We ran DFT-PBEsol on tetragonal perovskite MnKF$_{3}$ in I4/mcm (uniaxial strain ε = +1.5% along [001]) (remark: not the ground state) and found that its net spin moment is 1.0 μB/atom.
When orthorhombic Sn$_{3}$GeTe$_{4}$ in Fmmm is calculated with DFT-HSE06, the calculated bandgap is 0.0 eV.
When Hf4TaN4 in I4/m is calculated with PET-MAD-S 1.6 (machine-learned potential), the cell volume per atom is 13 Å³/atom.
We ran DFT-PBEsol on orthorhombic NiMnAg$_{4}$Ge$_{2}$S$_{8}$ in Amm2 and found that its formation energy from the elements is -0.3 eV atom⁻¹.
We ran HISS+SOC on tetragonal Cd$_{2}$Pb$_{3}$S$_{5}$ in I4/mmm and found that its average electron effective mass is 0.21 m_e.
When trigonal CoFe$_{2}$ in P$\bar{3}$m1 (-1.2% (0001) biaxial strain) is calculated with MEAM (force field), the cell volume per atom is 11 Å³/atom.
We ran PET-OMat-S (machine-learned potential) on triclinic Ga$_{2}$Te$_{2}$ClBr in P1 (ordered, space group P1) (remark: doubtful: it includes the strain energy of another functional's geometry) and found that its formation energy from the elements is -0.7 eV atom⁻¹.
When CaSnC2O6 in R-3 is calculated with DFT (LDA) (remark: without LO-TO splitting), the maximum zone-center phonon frequency (no LO-TO splitting) is 1450 cm^-1.
When LaCu2BiO2Se2 in Cmm2 is calculated with DFT-PBEsol, the optical transition energy (median) is 3.979 eV and the orientationally averaged effective hole mass (harmonic average) is 1.278 m_e.
We ran DFT-r2SCAN on Ta4Rh in I4/m (-3% biaxial strain in the (001) plane) and found that its strain perpendicular to the (001) plane is 3.551 %.
When trigonal MoNa$_{2}$F$_{6}$ in P$\bar{3}$1m (+1.5% biaxial strain in (10$\bar{1}$0), no Poisson relaxation) is calculated with DFT-HSE06, the calculated bandgap is 2.3 eV.
We ran PET-MAD-S 1.6 (machine-learned potential) on hexagonal Ag$_{3}$Ca$_{3}$AsP$_{2}$ in P$\bar{6}$ and found that its cell volume per atom is 20 Å³/atom.
We ran GLLB-SC on monoclinic CdPb$_{3}$SeTe$_{3}$ in Cm (+1% (001) biaxial strain) and found that its average electron effective mass is 0.21 m_e.
When tetragonal SnSrO$_{3}$ in P4/mbm is calculated with DFT-PBEsol, the E$_{onset}$ (α = 10 μm⁻¹) is 3.390 eV, the reflectivity R(λ = 589 nm) is 15.38 %, the n at 589 nm is 2.291, the extinction coefficient κ (λ = 589 nm) is 0.007, the n at 193 nm is 2.373 and the extinction coefficient κ (λ = 193 nm) is 0.874.
When tetragonal Cu$_{3}$Au$_{5}$ in I4mm is calculated with DFT-HSE06, the cell volume per atom is 16 Å³/atom.
When rhombohedral Pt$_{5}$CoFe in R3m is calculated with BLYP, the net spin moment is 0.9 μB/atom.
We ran GFN1-xTB (tight binding) on monoclinic B$_{5}$P$_{3}$As$_{2}$ in C2 and found that its cell volume per atom is 12 Å³/atom.
When C4H8N2S2 in C2/c (at 4 GPa) is calculated with HISS (remark: doubtful), the orientationally averaged effective hole mass (harmonic average) is 2.863 m_e.
We ran DFT-PBEsol on HfRhCoGa in F-43m and found that its cell volume per atom is 14 Å³/atom.
When triclinic C$_{10}$H$_{2}$CuF$_{12}$O$_{4}$ in P$\bar{1}$ (at p = 2 GPa) is calculated with DFT (LDA), the largest local magnetic moment (spin contribution) is 0.534 Bohr magnetons.
We ran DFT (LDA) on tetragonal Mg$_{6}$SrAs$_{2}$ in P4/mmm (at p = 3 GPa) and found that its cell volume per atom is 21 Å³/atom.
We ran DFT-HSE06 on cubic Li$_{7}$Rh in Fm$\bar{3}$m and found that its cell volume per atom is 15 Å³/atom.
We ran DFT-HSE06 on Ga6AlN2As5 in Cm (-3.6% uniaxial strain along [010]) and found that its maximum distance from Ga to its first-shell neighbors is 2.442 angstrom and its average lateral strain is 0.845 %.
We ran DFT-r2SCAN on tetragonal Sn$_{4}$Fe$_{5}$Si in P4/mmm (remark: doubtful: it includes the strain energy of another functional's geometry) and found that its formation energy from the elements is 0.5 eV atom⁻¹.